{"compound": "Bi2O3", "space_group": "Fdd2", "system": "+2% biaxial strain in the (010) plane, other dimensions held", "method": "PET-MAD-S 1.6 (machine-learned potential)", "energy relative to the unstrained structure [meV/atom]": 3.266, "average of the two in-plane principal stresses (tension taken as positive) [GPa]": 1.460}
{"compound": "CrW2CN2", "space_group": "Amm2", "system": "+1% uniaxial strain parallel to [100]", "method": "PBEsol", "unit-cell edge length a [Å]": 2.789, "lattice constant b [Å]": 2.823, "c-axis lattice parameter [Å]": 14.54, "density [g/cc]": 13.33, "mean nearest-neighbor separation [Å]": 2.130, "shortest C–X distance (X in the first shell) [Å]": 2.165}
{"compound": "LiAuTaCl6", "space_group": "R3", "system": "-2% uniaxial strain parallel to [1-100]", "method": "rev-vdW-DF2", "remark": "doubtful: the average over energy may be far from the value at the Fermi level itself, and can even change the other way", "DOS within ~0.2 eV of E_F [states/eV per atom]": 0.628}
{"compound": "hafnium disulphide", "space_group": "P-3m1", "system": "lattice fixed to that of HfSe2", "method": "LDA+SOC", "calculated direct band gap [eV]": 1.744}